At the r²SCAN+rVV10 level, amorphous As<sub>0.38</sub>Te<sub>0.15</sub>Se<sub>0.47</sub> (remark: a learned potential made the glass) shows a mass per unit volume of 4.666 g/cm³, a modulus of elasticity in tension of 15.8 GPa, a ⟨CN⟩ of 2.39, an avg. bond length of 2.484 Å and a formation energy relative to the pure elements of 0.00146 eV per atom.

According to r²SCAN with HSE06's shift, amorphous S<sub>0.7</sub>Ge<sub>0.3</sub> (remark: a learned potential made the glass; this method failed a lab check: Tauc gap, between like materials) has a calculated Tauc optical gap of 2.24 eV.

At the r²SCAN+rVV10 level, amorphous Si48Al29P23 oxide (remark: a learned potential made the glass) shows a mass per unit volume of 2.330 g/cm³, a modulus of elasticity in tension of 65.7 GPa, an average cation coordination number of 4.04, an avg. bond length of 1.640 Å and a formation energy relative to the pure elements of -2.88 eV per atom.

According to r2SCAN, amorphous In<sub>0.37</sub>Sn<sub>0.33</sub>Si<sub>0.3</sub>O<sub>1.815</sub> (remark: a learned potential made the glass) has a static dielectric constant of 12.0.

According to r²SCAN+rVV10, amorphous Sb13Si11Se76 (remark: a learned potential made the glass) has a mass per unit volume of 4.268 g/cm³, a modulus of elasticity in tension of 14.9 GPa, a ⟨CN⟩ of 2.37, an avg. bond length of 2.430 Å and a formation energy relative to the pure elements of -0.160 eV per atom.

According to r²SCAN+rVV10, amorphous Al58Si37Hf5 oxide (remark: a learned potential made the glass) has a mass per unit volume of 3.061 g/cm³, a modulus of elasticity in tension of 106 GPa, an average cation coordination number of 4.32, an avg. bond length of 1.759 Å and a formation energy relative to the pure elements of -3.11 eV per atom.

At the r²SCAN with HSE06's shift level, amorphous Zn62In17Ge15Ga6 oxide (remark: a learned potential made the glass) shows a refractive index at 633 nm of 2.010.

According to r²SCAN+rVV10, amorphous Zr<sub>0.53</sub>Si<sub>0.47</sub>O<sub>2</sub> (remark: a learned potential made the glass) has a mass per unit volume of 3.810 g/cm³, a modulus of elasticity in tension of 85.9 GPa, an average cation coordination number of 5.08, an avg. bond length of 1.931 Å and a formation energy relative to the pure elements of -3.28 eV per atom.

At the r²SCAN with HSE06's shift level, amorphous Ge<sub>0.17</sub>Si<sub>0.24</sub>Se<sub>0.59</sub> (remark: a learned potential made the glass) shows a refractive index at 1550 nm of 2.500.

At the r²SCAN with HSE06's shift level, amorphous HfAlSiO<sub>x</sub>N<sub>y</sub> (Hf:Al:Si = 46:32:22, O:N = 77:23) (remark: a learned potential made the glass) shows a calculated Tauc optical gap of 4.42 eV and a refractive index at 633 nm of 1.995.

At the r2SCAN level, amorphous Si39Sb10Te51 (remark: a learned potential made the glass) shows a static dielectric constant of 12.6.

According to r2SCAN, amorphous SiSrO<sub>x</sub>N<sub>y</sub> (Si:Sr = 90:10, O:N = 81:19) (remark: a learned potential made the glass) has a static dielectric constant of 6.13.

According to r²SCAN+rVV10, amorphous Hf<sub>0.79</sub>Si<sub>0.21</sub>O<sub>2</sub> (remark: a learned potential made the glass) has a mass per unit volume of 7.963 g/cm³, a modulus of elasticity in tension of 132 GPa, an average cation coordination number of 5.85, an avg. bond length of 2.033 Å and a formation energy relative to the pure elements of -3.56 eV per atom.

At the r²SCAN+rVV10 level, amorphous In<sub>0.43</sub>Zn<sub>0.26</sub>Hf<sub>0.2</sub>Sn<sub>0.11</sub>O<sub>1.525</sub> (remark: a learned potential made the glass) shows a mass per unit volume of 7.214 g/cm³, a modulus of elasticity in tension of 116 GPa, an average cation coordination number of 5.45, an avg. bond length of 2.103 Å and a formation energy relative to the pure elements of -2.18 eV per atom.

At the r²SCAN+rVV10 level, amorphous Ge<sub>0.14</sub>As<sub>0.07</sub>Se<sub>0.23</sub>S<sub>0.56</sub> (remark: a learned potential made the glass) shows a mass per unit volume of 2.969 g/cm³, a modulus of elasticity in tension of 10.5 GPa, a ⟨CN⟩ of 2.35, an avg. bond length of 2.243 Å and a formation energy relative to the pure elements of -0.0811 eV per atom.

At the r²SCAN with HSE06's shift level, amorphous Sn<sub>0.49</sub>Si<sub>0.28</sub>In<sub>0.23</sub>O<sub>1.885</sub> (remark: a learned potential made the glass) shows a calculated Tauc optical gap of 2.98 eV and a refractive index at 633 nm of 1.897.

At the r²SCAN+rVV10 level, amorphous Si–N–H (77 at.% Si, 11 at.% N and 12 at.% H, 2.251 g/cm3) (remark: a learned potential made the glass) shows a modulus of elasticity in tension of 106 GPa, an avg. bond length of 2.250 Å, a formation energy relative to the pure elements of 0.0606 eV per atom and a pressure of -0.95 GPa.

At the r2SCAN level, amorphous Fe<sub>0.46</sub>Co<sub>0.22</sub>Ta<sub>0.15</sub>B<sub>0.17</sub> (remark: a learned potential made the glass) shows a mass per unit volume of 9.829 g/cm³, a ⟨CN⟩ of 12.2, an avg. bond length of 2.531 Å and a formation energy relative to the pure elements of 0.0128 eV per atom.

At the r2SCAN level, amorphous Zr<sub>0.6</sub>W<sub>0.4</sub>O<sub>2.4</sub> (remark: a learned potential made the glass) shows a static dielectric constant of 17.4.

According to r²SCAN+rVV10, amorphous As<sub>0.24</sub>Sb<sub>0.16</sub>Te<sub>0.36</sub>Se<sub>0.24</sub> (remark: a learned potential made the glass) has a mass per unit volume of 5.307 g/cm³, a modulus of elasticity in tension of 19.6 GPa, a ⟨CN⟩ of 2.53, an avg. bond length of 2.666 Å and a formation energy relative to the pure elements of 0.00642 eV per atom.

According to r²SCAN with HSE06's shift, amorphous La50Pb50 oxide (remark: a learned potential made the glass) has a calculated Tauc optical gap of 2.56 eV and a refractive index at 633 nm of 2.291.

At the r²SCAN+D3 level, amorphous As<sub>0.23</sub>Sb<sub>0.24</sub>Te<sub>0.53</sub> (remark: a learned potential made the glass) shows an energy of formation (E<sub>form</sub>) of 0.0507 eV per atom.

At the r²SCAN with HSE06's shift level, amorphous Si<sub>0.5</sub>La<sub>0.29</sub>Ti<sub>0.21</sub>O<sub>1.855</sub> (remark: a learned potential made the glass) shows a calculated Tauc optical gap of 4.59 eV and a refractive index at 633 nm of 1.824.

According to r²SCAN+rVV10, amorphous Si<sub>0.57</sub>Ge<sub>0.43</sub>O<sub>2</sub> (remark: a learned potential made the glass) has a mass per unit volume of 2.796 g/cm³, a modulus of elasticity in tension of 56.1 GPa, an average cation coordination number of 4.01, an avg. bond length of 1.676 Å and a formation energy relative to the pure elements of -2.43 eV per atom.